Calculated properties

Compound & Case & Method & Remark & Result \\
\hline
Co native oxide surface model: wurtzite CoO(0001), 5.7 OH/nm², all bridging & reaction C4H9O3P* + H* + H2O → BuPO3H2 + OH* at a full inhibitor layer of butylphosphonic acid (bound by BuPO3H2 → PC4H10O3* + H*; 2.8 per nm²), 1.40 nm² cell, gas at 10 Pa & transition-state theory on optB88-vdW//r2SCAN+rVV10 & r2SCAN+rVV10 missed its lab check on layers' densities and losses; a higher saddle may lie on the way; an unconfirmed saddle; includes a rearrangement of the surface; this method nearly closes the oxide's gap; with estimated vibrations & Arrhenius E$_{a}$ of the reaction from the adsorbed state at 250 °C 1.34 eV; log10 of the surface reaction rate constant relative to the adsorbed state, k in s⁻¹, T = 250 °C 2.5 \\
pristine cubic TaN(100), distorted & tris(acetylacetonato)ruthenium adsorbed, 1.54 nm² cell & RPBE//r2SCAN+rVV10 & not checked against measurements; a structure isn't fully relaxed; crowded by its periodic images; its electronic state is in doubt; the adsorbed molecule has a nearly broken bond; the ideal slab's distortion is peculiar to this cell & E$_{ads}$ of the molecule (negative = bound) -1.67 eV \\
amorphous SiO2 with 4.1 OH per nm², carrying the product of O-H* + Ru(cymene)(chd) → O-Ru(cymene)(chd·H)* & reaction Ru(cymene)(chd·H)* + H2 → RuH(cymene)(chd·H)* + H* (with that H on an atom that held the fragment), 1.45 nm² cell & rev-vdW-DF2//r2SCAN+rVV10 & not checked against measurements; a lower path may exist; one patch of a glass that a learned potential made; the precursor's own reaction is doubtful; the slab has a lower form & activation barrier from the adsorbed state 1.06 eV; E$_{TS}$ − E(separated reactants) 0.93 eV \\
bare Ru(10-10) & reaction RuO4 → RuO3* + O*, 0.92 nm² cell, gas at 10 Pa & transition-state theory on rev-vdW-DF2//r2SCAN+rVV10 & this method missed its lab check on sticking probabilities; a bond of the adsorbed molecule is much longer than in the gas; a higher saddle may lie on the way; its electronic state is in doubt; other bonds change too; r2SCAN+rVV10's magnetism here may be an artefact; the product can fall back, so it assumes a further step that takes 1 s & log₁₀ of the net reaction rate per surface site (s⁻¹) at 150 °C, side reactions ignored -2.6; log₁₀ of the net reaction rate per surface site (s⁻¹) at 250 °C, side reactions ignored -2.0; log₁₀ of the net reaction rate per surface site (s⁻¹) at 350 °C, side reactions ignored -1.7; log₁₀ of the net reaction rate per surface site (s⁻¹) at 450 °C, side reactions ignored -1.4 \\
bare (111) face of copper & TiBr4 adsorbed on a full inhibitor layer of butanethiol (bound by BuSH → C4H9S* + ½ H2; 6.1 per nm²), 1.48 nm² cell, gas at 10 Pa & transition-state theory on optB88-vdW//r2SCAN+rVV10 & not checked against measurements; with estimated vibrations & log10 of the equilibrium fractional coverage by the intact molecule at 400 °C, ignoring reactions -8.8 \\
β-Si3N4(0001) with 6.0 OH and 6.0 NH per nm², carrying the product of O-H* + Ru(EtCp)(dmpd) → O-Ru(EtCp)* + Hdmpd & reaction Ru(EtCp)* + H2 → RuH* + EtCpH, 1.50 nm² cell, gas at 10 Pa & transition-state theory on rev-vdW-DF2//r2SCAN+rVV10 & not checked against measurements; a lower path may exist; a structure isn't fully relaxed; includes a rearrangement of the surface; the product can fall back, so it assumes a further step that takes 1 s; the reference surface relaxed to a lower form; the slab has a lower form; with estimated vibrations & log₁₀ of the net reaction rate per surface site (s⁻¹) at 150 °C, side reactions ignored -14.2; log₁₀ of the net reaction rate per surface site (s⁻¹) at 250 °C, side reactions ignored -13.7; log₁₀ of the net reaction rate per surface site (s⁻¹) at 350 °C, side reactions ignored -13.4; log₁₀ of the net reaction rate per surface site (s⁻¹) at 450 °C, side reactions ignored -13.2 \\
bare tetragonal W2N(001), of the β-Mo2N type versus amorphous SiO2 with 4.1 OH per nm² & initial uptake of tricarbonyl(trimethylenemethane)ruthenium with no inhibitor, precursor at 10 Pa & transition-state theory on r2SCAN+rVV10 (no better than guessing on published processes) & this method missed its lab check on sticking probabilities; first steps on ideal surfaces, not a film's selectivity; one patch of a glass that a learned potential made; the reference surface relaxed to a lower form; the slab has a lower form; this approach missed its lab check on selectivity; uptake on W2N(001) may be too high & log10 of the uptake rate on W$_{2}$N(001) over that on SiO$_{2}$ at 150 °C 7.6 \\
amorphous InGaZnO$_{4}$ film surface with an areal OH density of 6.9/nm² & reaction Ru(tmm)(CO)3 → Ru(tmm)(CO)2* + CO (Ru(tmm)(CO)3 = tricarbonyl(trimethylenemethane)ruthenium) at a full inhibitor layer of aniline (bound by aniline + OH* → C6H6N* + H2O; 4.3 per nm²), less one molecule per cell,, 1.16 nm² cell & rev-vdW-DF2//r2SCAN+rVV10 & not checked against measurements; one patch of a glass that a learned potential made; the slab has a lower form & ΔE$_{r}$ for forming the adsorbed products from the non-interacting reactants 2.31 eV; reaction energy from the separated reactants to the separated products 1.58 eV \\